Simulation summary

formula & symmetry & case & method & remark & result \\
\hline
Sr$_{2}$CuSO$_{2}$ & Immm & - & PBEsol+DMFT & - & highest long-lived on-site d-electron moment in the paramagnetic (PM) phase 0.021 Bohr magnetons; largest instantaneous d-electron local moment 0.498 Bohr magnetons; ratio of the quasiparticle effective mass to the band mass 1.017 \\
infinite-layer LaNiO$_{2}$ & - & - & PBEsol+DMFT & - & highest long-lived on-site d-electron moment in the paramagnetic (PM) phase 0.818 Bohr magnetons; largest instantaneous d-electron local moment 1.081 Bohr magnetons \\
MnFe9Co2 & P4/mmm & Cr substituting for Fe (site 4 of 4), 1 in 18 & PBEsol+DMFT & - & highest long-lived on-site d-electron moment in the paramagnetic (PM) phase 1.908 Bohr magnetons; largest instantaneous d-electron local moment 2.602 Bohr magnetons \\
Ta-W-Mn compound Ta$_{2}$WMn & P4/mmm & (110) surface, 4.4 Å film & PBEsol+DMFT & - & highest long-lived on-site d-electron moment in the paramagnetic (PM) phase 1.048 Bohr magnetons; largest instantaneous d-electron local moment 2.238 Bohr magnetons; ratio of the quasiparticle effective mass to the band mass 1.478 \\
V-Fe-Ni-Sn compound V$_{2}$FeNiSn$_{2}$ & I$\bar{4}$2d & - & PBEsol+DMFT & - & highest long-lived on-site d-electron moment in the paramagnetic (PM) phase 0.093 Bohr magnetons; largest instantaneous d-electron local moment 1.950 Bohr magnetons \\
dreyerite (bismuth vanadate) & - & Br$_\text{O}$ defect, 1 in 24 & PBEsol+DMFT & - & highest long-lived on-site d-electron moment in the paramagnetic (PM) phase 0.951 Bohr magnetons; largest instantaneous d-electron local moment 1.623 Bohr magnetons \\
hafnium manganese oxide HfMnO$_{4}$ & P2/c & - & PBEsol+DMFT & not the ground state & highest long-lived on-site d-electron moment in the paramagnetic (PM) phase 2.932 Bohr magnetons; largest instantaneous d-electron local moment 3.127 Bohr magnetons \\
Ti-V-Rh-Ga compound TiVRhGa & F$\bar{4}$3m & - & PBEsol+DMFT & - & highest long-lived on-site d-electron moment in the paramagnetic (PM) phase 2.571 Bohr magnetons; largest instantaneous d-electron local moment 2.919 Bohr magnetons \\
Ru-Co-Cu compound RuCo$_{2}$Cu & I$\bar{4}$m2 & (100) surface, 3.5 Å film & PBEsol+DMFT & - & highest long-lived on-site d-electron moment in the paramagnetic (PM) phase 1.498 Bohr magnetons; largest instantaneous d-electron local moment 1.848 Bohr magnetons; ratio of the quasiparticle effective mass to the band mass 3.248 \\
vanadium palladium arsenide VPd$_{5}$As & P4/mmm & P$_\text{As}$ defect, 1 in 4 & PBEsol+DMFT & - & highest long-lived on-site d-electron moment in the paramagnetic (PM) phase 2.348 Bohr magnetons; largest instantaneous d-electron local moment 2.748 Bohr magnetons \\
Sc-Co-Ag compound Sc$_{5}$CoAg$_{4}$ & P4/mmm & - & PBEsol+DMFT & - & highest long-lived on-site d-electron moment in the paramagnetic (PM) phase 0.418 Bohr magnetons; largest instantaneous d-electron local moment 1.481 Bohr magnetons; ratio of the quasiparticle effective mass to the band mass 1.140 \\
PdNi2P & Cmcm & (010) surface, 8.3 Å film & PBEsol+DMFT & - & highest long-lived on-site d-electron moment in the paramagnetic (PM) phase 0.084 Bohr magnetons; largest instantaneous d-electron local moment 0.992 Bohr magnetons; ratio of the quasiparticle effective mass to the band mass 1.316 \\
Nb-V-Al compound NbVAl$_{6}$ & P4/mmm & W$_\text{V}$ defect, 1 in 4 & PBEsol+DMFT & - & highest long-lived on-site d-electron moment in the paramagnetic (PM) phase 0.153 Bohr magnetons; largest instantaneous d-electron local moment 1.842 Bohr magnetons \\
manganese gallate (MnGa$_{2}$O$_{4}$) & I$\bar{4}$ & v$_\text{O}$[0] defect, 35-atom cell & PBEsol+DMFT & - & highest long-lived on-site d-electron moment in the paramagnetic (PM) phase 4.844 Bohr magnetons; largest instantaneous d-electron local moment 4.860 Bohr magnetons \\
Heusler MnCo$_{2}$Ge & - & As$_\text{Co}$ defect, 25% As & PBEsol+DMFT & - & highest long-lived on-site d-electron moment in the paramagnetic (PM) phase 3.262 Bohr magnetons; largest instantaneous d-electron local moment 3.477 Bohr magnetons \\
magnesium yttrium cobalt oxide MgY$_{2}$CoO$_{6}$ & R$\bar{3}$ & - & PBEsol+DMFT & - & highest long-lived on-site d-electron moment in the paramagnetic (PM) phase 0.986 Bohr magnetons; largest instantaneous d-electron local moment 1.529 Bohr magnetons \\
Ni-Pt-Pd-Al compound Ni$_{3}$Pt$_{5}$Pd$_{6}$Al$_{2}$ & C2 & - & PBEsol+DMFT & - & highest long-lived on-site d-electron moment in the paramagnetic (PM) phase 0.484 Bohr magnetons; largest instantaneous d-electron local moment 1.042 Bohr magnetons; ratio of the quasiparticle effective mass to the band mass 1.607 \\
Mn-Pt-Al compound MnPt$_{3}$Al$_{2}$ & P4/mmm & - & PBEsol+DMFT & - & highest long-lived on-site d-electron moment in the paramagnetic (PM) phase 3.875 Bohr magnetons; largest instantaneous d-electron local moment 3.974 Bohr magnetons \\
manganese cobalt phosphide MnCoP$_{6}$ & C2/m & v$_\text{P}$[0] defect (site 2 of 4), 32-atom cell & PBEsol+DMFT & - & highest long-lived on-site d-electron moment in the paramagnetic (PM) phase 2.636 Bohr magnetons; largest instantaneous d-electron local moment 2.959 Bohr magnetons \\
Cs$_{2}$NbBr$_{2}$I$_{4}$ & I4/mmm & Bi$_\text{Nb}$ defect, 1 in 4 & PBEsol+DMFT & - & highest long-lived on-site d-electron moment in the paramagnetic (PM) phase 0.981 Bohr magnetons; largest instantaneous d-electron local moment 1.746 Bohr magnetons \\
Co2FeSi & Fm-3m & Sb substituting for Si, 1 in 8 & PBEsol+DMFT & - & highest long-lived on-site d-electron moment in the paramagnetic (PM) phase 2.525 Bohr magnetons; largest instantaneous d-electron local moment 2.725 Bohr magnetons \\
Cu-Pt-Ni-Al compound Cu$_{2}$Pt$_{2}$NiAl$_{5}$ & Amm2 & - & PBEsol+DMFT & - & highest long-lived on-site d-electron moment in the paramagnetic (PM) phase 0.019 Bohr magnetons; largest instantaneous d-electron local moment 0.922 Bohr magnetons; ratio of the quasiparticle effective mass to the band mass 1.034 \\
perovskite calcium ferrate(IV) & Pnma & - & PBEsol+DMFT & - & highest long-lived on-site d-electron moment in the paramagnetic (PM) phase 3.682 Bohr magnetons; largest instantaneous d-electron local moment 3.855 Bohr magnetons \\
palladium telluride Pd$_{2}$Te$_{3}$ & R$\bar{3}$c & S$_\text{Te}$ defect, 1 in 18 & PBEsol+DMFT & - & highest long-lived on-site d-electron moment in the paramagnetic (PM) phase 0.035 Bohr magnetons; largest instantaneous d-electron local moment 0.808 Bohr magnetons \\